Simulation summary

initially bare Si(100), with buckled dimers (p(2×2)), after adsorbing 10.2 H per nm², reaction H(g) → H(surface), 1.18 nm² cell by rev-vdW-DF2//r²SCAN+rVV10 (remark: r2SCAN+rVV10 missed its lab check on metals; a rebuilt layer, which a real surface needn't reach) => mean differential reaction energy over the range from zero to this coverage -3.09 eV
hydroxylated m-HfO2 (001) surface, bridging OH density 7.6 nm⁻², following replacement of 0.9 OH nm⁻² by Br, reaction OH(surface) + 1/2 Br2(g) → Br(surface) + 1/2 O2(g) + 1/2 H2(g), 1.05 nm² cell by rev-vdW-DF2//r²SCAN+rVV10 (remark: not checked against measurements) => mean differential reaction energy over the range from zero to this coverage 1.93 eV
I-covered Cu(111) at a coverage of 6.1 I atoms/nm², starting from the clean surface, reaction 1/2 I2(g) → I(surface), 0.66 nm² cell by r²SCAN+rVV10 (remark: this method missed its lab check) => mean differential reaction energy over the range from zero to this coverage -2.07 eV, coverage-averaged reaction energy, 4.6 nm⁻² → this coverage -2.06 eV
initially bare Al(100), after adsorbing 12.6 Cl per nm², reaction HCl(g) → Cl(surface) + 1/2 H2(g), 1.27 nm² cell by RPBE//r²SCAN+rVV10 (remark: r2SCAN+rVV10 missed its lab check; a rebuilt layer, which a real surface needn't reach) => mean differential reaction energy over the range from zero to this coverage -1.02 eV